crystal	system	method	remark	Mo 3d5/2 binding energy (referenced to the Fermi level, calibrated to one measured line) [eV]	E_B(Mo 3d5/2) − E_B(substrate Mo 3d5/2) [eV]	initial-state component of the Mo 3d5/2 binding energy shift with respect to the substrate line [eV]	core-hole screening contribution to the Mo 3d5/2 BE shift relative to the substrate signal [eV]
bare Mo(110) slab	surface Mo atom (bonded to 10 Mo, and to Si of the adsorbate; 0.1 Å above the adsorbate-free surface's top heavy atom) beside the adsorbed product of the step SiH3(NiPr2) → SiH3* + NiPr2*, coverage 0.89 × 10¹⁴ cm⁻²	r2SCAN ΔSCF on r2SCAN+rVV10 geometries	its lab check passed, but had no case like this; the product may have lower forms	227.67	-0.22	-0.13	-0.09